When the Ga0.8125In0.1875Sb–In0.25Al0.25Ga0.5Sb heterointerface on a (001) GaSb substrate is calculated with HSE06+SOC, the conduction band step from Ga0.8125In0.1875Sb to In0.25Al0.25Ga0.5Sb is 0.275 eV, the valence band step from In0.25Al0.25Ga0.5Sb to Ga0.8125In0.1875Sb is 0.0896 eV, the computed bandgap of Ga0.8125In0.1875Sb is 0.425 eV and the computed bandgap of In0.25Al0.25Ga0.5Sb is 0.790 eV. When RbBr(110) [Fm-3m] on top of Ca2SnO4(101) [Pbam] is calculated with r²SCAN+rVV10, the W_sep is 0.598 J/m², the closest atomic contact across the interface is 2.68 Å and the interface dipole is -0.0988 eV. We ran r²SCAN+rVV10 on PrB6(111) [Pm-3m] on top of Si3N4(10-10) [P6_3/m] and found that its closest atomic contact across the interface is 1.54 Å and its interface dipole is -1.33 eV. We ran r²SCAN+rVV10 on Sb2S3(100) [Pnma] on top of KNbO3(010) [Amm2] and found that its W_sep is 0.486 J/m², its closest atomic contact across the interface is 2.98 Å and its interface dipole is -0.0761 eV. We ran r²SCAN+rVV10 on ScSe(100) [Fm-3m] on top of LiCl(100) [Fm-3m] and found that its closest atomic contact across the interface is 3.32 Å and its interface dipole is 0.277 eV. When Si(100) [Fd-3m]/CaPtF6(11-20) [R-3] is calculated with r²SCAN+rVV10 with HSE06 band edges, the valence band step from CaPtF6 to Si is 3.47 eV and the conduction band step from CaPtF6 to Si is -0.0605 eV. We ran r²SCAN+rVV10 on Au(110) [Fm-3m] on top of SrIn2P2(10-10) [P6_3/mmc] (remark: this method failed a lab check: work of separation) and found that its W_sep is 1.33 J/m². When Ti(0001) [P6_3/mmc] on top of HfO2(001) [P4_2/nmc] is calculated with r²SCAN+rVV10, the closest atomic contact across the interface is 2.00 Å and the interface dipole is 0.795 eV.